Simulation summary

the reaction CC(O)CCO* → 2 CCO* on Mo(321)
functional: harmonic transition-state theory on RPBE//rev-vdW-DF2
log10 of the forward rate constant in s⁻¹ at 200 °C: 4.5
log10 of the forward rate constant in s⁻¹ at 300 °C: 6.2
log10 of the forward rate constant in s⁻¹ at 400 °C: 7.4
lg(k_rev/s⁻¹) at 300 °C, site-normalised, unit coverages: 0.2

reaction RhCp(CO)2* → Rh(cyclo[CCHCHCHCH])(CO)2* + H* on Rh(111) precovered with 5.7 NH per nm², surface cell area 1.57 nm²
functional: harmonic transition-state theory on rev-vdW-DF2
remark: this method missed its lab check on clean surfaces' barriers; may be too fast, as any rise to the separated fragments isn't counted
log10 of the forward rate constant in s⁻¹ at 200 °C: 1.0
log10 of the forward rate constant in s⁻¹ at 300 °C: 3.0
log10 of the forward rate constant in s⁻¹ at 400 °C: 4.5
log₁₀ of the reaction probability per gas-surface collision at 300 °C, without blocking by the layer: 0.0